First-principles data

CuAuAl2Se4 in I-4, at 4 GPa / LMBJ / calculated Eg^dir: 1.621 eV
monoclinic SiIBr2 in C2/m, using the GeIBr2 cell parameters / rev-vdW-DF2 / calculated Eg^dir: 3.213 eV
Cu2SnS2Te in Imm2 / r2SCAN+rVV10 / calculated Eg^dir: 0.248 eV
rhombohedral InAl4PAs4 in R3m / DD-RSH-CAM / calculated Eg^dir: 1.931 eV
InGa4P4Sb in Imm2, +1% biaxial strain in the (001) plane / r²SCAN / calculated Eg^dir: 0.513 eV
rhombohedral PbZrO3 in R-3c / GGA-PBEsol / calculated Eg^dir: 2.683 eV
orthorhombic AlNbO4 in P21212, -0.5% (100) biaxial strain / GW (G₀W₀@r2SCAN) / calculated Eg^dir: 4.214 eV
rhombohedral LiTaO3 in R-3c / GW (G₀W₀@PBE) / calculated Eg^dir: 4.726 eV; vs experiment: LiTaO3 (R3c): smallest direct gap = 4.9 eV (298 K)
rhombohedral Na3Ag3Bi2 in R-3m / HSE / calculated Eg^dir: 0.843 eV / 50th-percentile optical transition energy: 2.336 eV
hexagonal Na2CO3 in P63/mmc, -1% (0001) biaxial strain / GW (G₀W₀@PBE) / calculated Eg^dir: 5.941 eV
monoclinic RbAuTeSe2 in C2/c / PBEsol+D3 / calculated Eg^dir: 0.599 eV
PtN2O2 in R-3m / HSE / calculated Eg^dir: 3.924 eV